Calculations on vacancy-mediated Mo diffusion in cubic Al2Au [Fm-3m] (on the Al sublattice, in a pair with one Al vacancy) with PBEsol on r²SCAN geometries yield a Mo magnetic moment at the saddle point of 1.48 Bohr magnetons.

With r²SCAN, we obtain for an added Mo atom in HfB2 [P6/mmm] (having taken the site of one B, which it pushed off) a local magnetic moment on Mo of 0 Bohr magnetons, an Ω_rel of 30.8 Å3, a minimum Mo-B distance of 1.96 Å and a minimum Mo-Hf distance of 2.47 Å.